rhombohedral CsIrF6 (R-3, No. 148) by r²SCAN → magnetic moment 0.0 μB/atom
tetragonal Li3MnFe4O8 (P-42m, No. 111) by r²SCAN → largest local moment 3.95 μB, μ_0M 0.04 T, absolute spin polarisation at the Fermi level 18 %, FM stabilisation energy against the most favourable competing order -92 meV per magnetic atom
orthorhombic MnB2O4 (Ama2, No. 40) by r2SCAN+U → FM stabilisation energy against the most favourable competing order -7 meV per magnetic atom
orthorhombic K2Fe3CuAs4 (C222, No. 21) by r2SCAN+rVV10 → crystallographic density D_x 4.85 g/cc, energy relative to the most stable decomposition products -14 meV/atom, cohesive energy E_c 3.65 eV per atom, electronic DOS g(E_F) 0.33 per eV per atom
orthorhombic cobalt(II) tellurite (Pnma, No. 62) by r2SCAN+rVV10 → E_form -1.1 eV per atom
wolframite-type scandium orthoniobate by r²SCAN → magnetic moment 0.0 μB/atom
CsPt3Bi3 (P-3m1) by r2SCAN+rVV10 → calculated energy gap 0.0 eV
trigonal RbPSe3 (P3121, No. 152) by HSEsol → calculated energy gap 2.2 eV
Rb2TcI6 (I4/m) by r2SCAN+rVV10 → bulk modulus B 15 GPa
BaLaRh4P4 (P4/mmm) by r²SCAN → cell volume per atom 19 Å^3/atom
LaYO3 (Cm) by r²SCAN → magnetic moment 0.0 μB/atom
tetragonal Na2(BF4)F (I-42m, No. 121) by HSE → calculated smallest direct gap 7.12 eV
RbP2N3Se (P21) by r2SCAN+rVV10 → cell volume per atom 17 Å^3/atom
Sc2Au (Pnma) by r²SCAN → shear modulus μ 36 GPa, Young's modulus 95 GPa
monoclinic Li2InAlS4 (Pc, No. 7) by r²SCAN → E_form -1.3 eV per atom
orthorhombic Rb2NiSb2 (Cmcm, No. 63) by r2SCAN+rVV10 → crystallographic density D_x 4.73 g/cc, energy relative to the most stable decomposition products 33 meV/atom, cohesive energy E_c 2.85 eV per atom